| crystal | functional | phonon energy below which half of the resistivity at 77 K lies [meV] |
|---|---|---|
| skutterudite Pt$_{4}$SrGe$_{12}$ | DFT-r2SCAN | 9.3 |